DFT results

crystal; space group; system; theory; remark; result
ordered Ta₀.₂₅Nb₀.₇₅CoP; No. 6; at 9 GPa; DFT (PBEsol); -; atomic volume 12.0 Å3/atom
KCN5O2; Cc; -1.5% biaxial strain in the (001) plane, other dimensions held; PET-MAD-S 1.6 (machine-learned potential); -; "total energy per atom referenced to zero strain 0.744 meV atom⁻¹; mean in-plane stress σ∥ (positive = tensile) -0.605 GPa"
zirconium nitride (Zr₄N₃); No. 12; -; DFT (LDA); doubtful: it includes the strain energy of another functional's geometry; formation energy per atom -1.93 eV atom⁻¹
C₁₆H₁₄IN₃S₂; No. 1; at 4.5 GPa; HSE06+D3(BJ); -; calculated min. direct gap 3.415 eV
Al₂CS; No. 115; -; DFT (r2SCAN); -; formation energy per atom -0.71 eV atom⁻¹
manganese palladium gold antimonide (Mn₂PdAuSb₂); No. 115; -; mBEEF; -; atomic volume 20.4 Å3/atom
lithium calcium silver chloride (LiCa₂AgCl₆); No. 146; at 2 GPa; DFT (r2SCAN); doubtful; hole conductivity effective mass (directional harmonic mean) 3.963 m_e
filled skutterudite LaRu₄Sb₁₂; -; +1.5% uniaxial strain along [001], other dimensions held; DFT (PBEsol); -; "density of states within about 0.4 eV of the Fermi energy 0.522 states/eV per atom; total energy per atom referenced to zero strain 3.325 meV atom⁻¹; uniaxial stress (tension positive) 3.010 GPa"
Sc₂W₂BC₂; No. 1; -; DFT (r2SCAN); -; "a 5.757 Å; unit cell dimension b 6.380 Å; lattice constant c 6.391 Å; D_calc 8.741 g/cm^3; average nearest-neighbor distance 2.147 Å; shortest C–X distance (X in the first shell) 2.032 Å"
AsP₃; No. 160; -; r2SCAN+D3(BJ); -; calculated band gap 0.00 eV
LaRuIrAsP; Imm2; -; BLYP; -; calculated band gap 0.00 eV
BaYCu2Si2; P-3m1; on the lattice of BaYCu2Ge2; DFT (LDA); -; density of states within about 0.2 eV of the Fermi energy 0.412 states/eV per atom
Al₂TeS₄; No. 12; +3% shear strain between [010] and [100]; rev-vdW-DF2; -; calculated min. direct gap 1.702 eV
IrNiSi; P4/nmm; -; optB88-vdW; -; density of states within about 0.2 eV of the Fermi energy 0.771 states/eV per atom
Co-Fe-Pd-Ni compound CoFePdNi; No. 10; -; DFT (PBEsol); -; ⟨dNN⟩ (Co site, 12-fold coordination) 2.560 Å
Li₅PTe; No. 123; -; MACE-MPA-0 (machine-learned potential); without LO-TO splitting; maximum zone-center phonon frequency (no LO-TO splitting) 438 1/cm